Zn4As2IBr [I-4], +0.8% biaxial strain in the (100) plane by r2SCAN => elastic strain energy 0.525 meV atom⁻¹, mean biaxial stress (tension positive) 0.398 GPa
MoVSi2 [P2/m] by PBEsol => cell volume per atom 13.4 Å3/atom
Ta2V [P4/nmm] by HSE06 => calculated energy gap 0.00 eV
Pt2ZrTiS4Se4 [C2/m], on the lattice of Hf2ZrTiS4Se4 by r²SCAN+D3(BJ) => mean NN distance 2.492 Å, mean Pt-site bond distance (CN = 6) 2.472 Å
Sr2CuSn3 [Cm] by vdW-DF-cx (remark: doubtful: it includes the strain energy of another functional's geometry) => formation enthalpy -0.51 eV per atom
Cd5Zn [P-6m2] by r2SCAN => average DOS within approximately ±0.2 eV of the Fermi level 0.231 states/eV per atom, polarization-averaged intraband plasma energy 6.818 eV, bare in-plane plasma frequency ω_p,ab 6.656 eV, unscreened plasma frequency along c 7.131 eV, orientationally averaged ρλ figure of merit 14.43 10⁻¹⁶ Ω m², basal-plane resistivity scaling figure of merit (ρ_0λ) 14.50 10⁻¹⁶ Ω m²
YAg2Si2 [I4/mmm] by PBEsol => formation enthalpy -0.49 eV per atom
RbAlSbH [R3m] by HSE06 => calculated energy gap 2.46 eV